Calculated properties

formula; symmetry; case; expt.; theory; theoretical band-gap energy [eV]
Ba4 O5 Zn1; #79; -; -; DD-r2SCANH; 4.7
Cl3 Cs1 I1 K1 Pd1; #6; -; -; DFT-PBEsol; 1.1
Hf1 N3 Na1 Zr1; #12; -; -; DFT-HSE06; 2.9
C1 Mo1 N1 Nb1; #160; under an applied pressure of 2.5 GPa; -; DFT-HSE06; 0.0
B1 Co3 Ti1; #221; -; -; BEEF-vdW; 0.0
Ge1 Si3 Sn2; #119; (001) plane strained biaxially by +2%; -; B3LYP; 0.9
N2 Ta1 Ti1; #51; -; -; HSE12+SOC; 0.0
MgCd5S6; R3; on the lattice of MgCd5Se6; -; DFT-PBEsol; 1.1
Cd2 Hg1 Mg1 O4; #65; -; -; DFT-HSE06; 0.8
ordered LiMg0.5Zn0.5; #225; -; -; LAK; 0.0
rhombohedral Al4C3; R-3m; +1.12% shear strain between [1-100] and [0001]; unstrained Al4C3 (R-3m): band gap = 3.0 eV (approximate value); M08-HX; 4.6
B1 BaO; -; under an applied pressure of 2 GPa; BaO (rocksalt, Fm-3m) at ambient pressure: band gap = 4.0 eV; HSEsol; 3.1
Cd1 S1 Se5 Zn5; #8; [001]–[010] shear strain: +3.6%; -; DFT-PBEsol; 1.1
Y2PdPtAu2Ag2; C222; -; -; HISS; 0.0
La2NiTe; R-3m; -; -; HSE03; 0.0
In1 Nb1 Zr1; #107; -; -; DFT-r2SCAN; 0.0